Calculated properties

## tetragonal K2TeCl4 (I4/mmm, no. 139)
r2SCAN+rVV10 results
valence-band separation Ev1 − Ev2: 1.53 eV

## Ra2MnWO6 (Fm-3m)
r2SCAN+U results
computed band-gap energy: 2.77 eV

## tetragonal CuNiHfSi2 (I-4m2, no. 119)
DFT-r2SCAN results
interband ε2 averaged over 800–2500 nm: 27

## monoclinic WNiYbNaO6 (P21, no. 4)
r2SCAN+U results
average net Bader charge per Na atom: 0.89 e
average net Bader charge per Yb atom: 2.19 e
average net Bader charge per Ni atom: 1.38 e
average net Bader charge per W atom: 3.16 e
average net Bader charge per O atom: -1.27 e